Simulation summary

Compound	Symmetry	Case	Theory	Remark	Result
Al3 Sc1 Se4 Te2	No. 5	-	DFT-PBEsol	-	hole effective mass (harmonic mean over directions) 0.322 mₑ; maximum phonon frequency at Γ (simulation cell) 336.4 1/cm
Nb1 O5 Ta1	No. 5	point defect $\mathrm{N_{O}}$ (site 1 of 6), 1 in every 30 substituted	r2SCAN+D3(BJ)-ATM	-	total magnetization of the cell 1 μB; largest atomic spin magnetic moment 0.694 μB
Al2 Co2 Ti1	No. 107	-	hybrid DFT (HSE06)	-	density of states within about 0.2 eV of the Fermi energy 0.439 states/eV per atom
Pt5 Sn1	No. 12	-	MACE-MPA-0 (machine-learned potential)	-	lowest zone-center optical phonon frequency (negative if imaginary) 60.66 1/cm
Ag4Cu3	C2/m	(100) surface, 9.4 Å film	HSEsol	-	electron work function 4.42 eV
Fe1 Pt1 Ta4	No. 124	-	EAM (force field)	-	volume 16.7 Å³ per atom
Pd1 Sn1 Y1	No. 157	-	DFT-PBEsol	-	density of states within about 0.4 eV of the Fermi energy 0.402 states/eV per atom
Ru4 Sc1 Zr3	No. 166	-	MACE-MPA-0 (machine-learned potential)	-	elastic stiffness coefficient c$_{44}$ 107.4 GPa; Poisson's ratio (Voigt–Reuss–Hill average) 0.297; longitudinal sound speed in the polycrystalline material 5.808 km/s; transverse acoustic velocity v$_T$ in polycrystalline form 3.121 km/s; Debye temperature from elastic constants 400.8 K
As1 F2 O1 Sb1 Sr2 Ti2	No. 107	-	SevenNet-0 (machine-learned potential)	-	volume 19.1 Å³ per atom
ordered In$_{0.75}$Ga$_{0.25}$N	No. 156	point defect $\mathrm{C_{N}}$ (site 2 of 4), 1 in every 16 substituted	DFT (r2SCAN)	-	unit-cell edge length a 3.456 Å; lattice parameter c 11.33 Å; mean distance between the dopant and its 4 nearest neighbours 2.158 Å; change in average atomic volume 0.456 %
Co3 Ga2 V1	No. 123	-	TM	-	density of states within about 0.2 eV of the Fermi energy 0.689 states/eV per atom
Sc7Si2Te2	Imm2	Br substituting for Te (7-fold site), 1 in 6	r2SCAN+rVV10	-	density of states within about 0.4 eV of the Fermi energy 0.878 states/eV per atom
Ga1 Hf1 Ti1 Zn1	No. 119	point defect $\mathrm{Ti_{Ga}}^{×}$, 32-atom simulation cell, with respect to the elemental phases	MACE-MPA-0 (machine-learned potential)	-	formation energy E$_f$ 1.53 eV
Ag1 K1 Se1 (100) surface	No. 129	slab thickness = 17.8 Å	PBEsol+D3(BJ)	-	CBM depth below vacuum 2.90 eV
YbAgO2	R-3m	neutral H interstitial, 28-atom cell, from the pure elements	rMS-RPBEl	doubtful: it includes the strain energy of another functional's geometry	formation energy E$_f$ 2.09 eV
orthorhombic indium monosulfide	No. 58	point defect $\mathrm{Cr_{S}}$, 1 in every 16 substituted	SCAN+rVV10	-	total magnetization of the cell 4.002 μB; largest atomic spin magnetic moment 3.889 μB